Calculated properties

| crystal | symmetry | case | theory | remark | result |
|---|---|---|---|---|---|
| orthorhombic InMgYS$_4$ | Imma | n-type carriers | HSE06+SOC | - | S at carrier concentration 1e+18 cm⁻³ and T = 900 K -446 uV/K; S at carrier concentration 1e+19 cm⁻³ and T = 900 K -253 uV/K; S at carrier concentration 1e+20 cm⁻³ and T = 900 K -98 uV/K |
| monoclinic CrAg$_2$SrF$_8$ | P2/m | - | r2SCAN+U | has imaginary modes; without LO-TO splitting | ω$_{max}$(Γ) 519 cm^-1 |
| rhombohedral SnIr$_4$Sc$_3$ | R$\bar{3}$m | - | r2SCAN | - | formation energy per atom -0.9 eV/atom |
| orthorhombic LaLiGe$_2$ | Pnma | - | HSE06+SOC | - | undoped Seebeck coefficient at room temperature 5 uV/K; undoped Seebeck coefficient at 600 K 6 uV/K; undoped Seebeck coefficient at 900 K 0 uV/K |
| cubic Si$_3$As$_4$ | P$\bar{4}$3m | - | r2SCAN | - | 1D u$_{rms}$(Si) at 0 K 0.049 angstrom; 1D u$_{rms}$(As) at 0 K 0.042 angstrom |
| monoclinic MnGeS$_3$ | P2$_1$/c | at 300 K | r2SCAN+rVV10 | - | median velocity of phonons carrying heat along the worst-conducting direction 1.6 km/s; median lifetime of heat-carrying phonons along the direction of lowest thermal conductivity 33 ps |
| rhombohedral PrKS$_2$ | R$\bar{3}$m | - | r2SCAN+rVV10 | - | average second-order on-site IFC of K atoms 38 N/m; average second-order on-site IFC of Pr atoms 129 N/m; average second-order on-site IFC of S atoms 87 N/m |
| orthorhombic VO$_5$As | Pnma | n-type carriers | HSE06+SOC | The electrons are so heavy that they may hop rather than move in bands, which the calculation assumes | S at carrier concentration 1e+18 cm⁻³ and T = 300 K -724 uV/K; S at carrier concentration 1e+19 cm⁻³ and T = 300 K -526 uV/K; S at carrier concentration 1e+20 cm⁻³ and T = 300 K -327 uV/K; S at carrier concentration 1e+21 cm⁻³ and T = 300 K -132 uV/K |
| half-Heusler IrZrAs | F$\bar{4}$3m | at 300 K | r2SCAN | - | phonon thermal conductivity 12 W m⁻¹ K⁻¹; isotope-pure lattice thermal conductivity (LTC) 13 W m⁻¹ K⁻¹; lattice thermal conductivity including grain-boundary scattering (100 nm grains) 7.2 W m⁻¹ K⁻¹; phonon thermal diffusivity 6.1 mm²/s; ρc_v 2.04 MJ/(m³ K); heat-capacity-weighted anharmonic phonon linewidth as a percentage of frequency 0.57 |
| trigonal RuMgAgF$_6$ | P$\bar{3}$1c | - | r2SCAN | - | 1D u$_{rms}$(Ag) at 0 K 0.046 angstrom; 1D u$_{rms}$(Mg) at 0 K 0.055 angstrom; 1D u$_{rms}$(Ru) at 0 K 0.038 angstrom; 1D u$_{rms}$(F) at 0 K 0.067 angstrom |
| rhombohedral SrLi$_4$P$_2$ | R$\bar{3}$m | - | r2SCAN | - | 1D u$_{rms}$(Li) at 0 K 0.090 angstrom; 1D u$_{rms}$(Sr) at 0 K 0.044 angstrom; 1D u$_{rms}$(P) at 0 K 0.054 angstrom |
| monoclinic SrBa$_5$Te$_6$ | C2/m | free holes | r2SCAN+SOC | - | S at carrier concentration 1e+18 cm⁻³ and T = 600 K 581 uV/K; S at carrier concentration 1e+19 cm⁻³ and T = 600 K 384 uV/K; S at carrier concentration 1e+20 cm⁻³ and T = 600 K 198 uV/K; S at carrier concentration 1e+21 cm⁻³ and T = 600 K 78 uV/K |
| Ag2Te2O7 | Imma | - | HSE06+SOC | - | undoped Seebeck coefficient at 600 K -487 uV/K; undoped Seebeck coefficient at 900 K -345 uV/K |
| cubic SnBi$_{12}$O$_{20}$ | I23 | - | r2SCAN | - | electron polaron coupling constant α 2.35; electron-polaron binding energy E$_b$ 112 meV; electron polaron effective mass 1.2 m0; dimensionless Fröhlich hole–phonon coupling constant 2.80; polaronic binding energy of a hole 135 meV; hole polaron effective mass 2.2 m0 |
| monoclinic Hg$_3$Se$_2$S | Cc | - | r2SCAN+SOC | The undoped crystal's own electrons and holes change the coefficient by 10 μV/K or more up to 10¹⁹ per cm³ at 300 K, up to 10²⁰ at 600 K and up to 10²⁰ at 900 K, and the second set's often at heavier doping and lower temperature too. Those values, of which some even have their sign reversed, hang on the gap, and on giving electrons and holes the same relaxation time. r2SCAN can close a real gap. HSE06 gives these bands no gap | Seebeck coefficient S (undoped, DOS scattering, 300 K) -83 uV/K; Seebeck coefficient S (undoped, DOS scattering, 600 K) -68 uV/K; Seebeck coefficient S (undoped, DOS scattering, 900 K) -59 uV/K |
| orthorhombic MgCaBaSbAs | Cmc2$_1$ | - | r2SCAN+rVV10 | - | pressure coefficient of the highest-frequency mode 8.0 cm-1/GPa; −∂ln ν/∂ln V for the topmost phonon mode 1.17; smallest Gruneisen parameter of phonon modes at 50 cm-1 and above 0.0; elastic bulk modulus 42 GPa |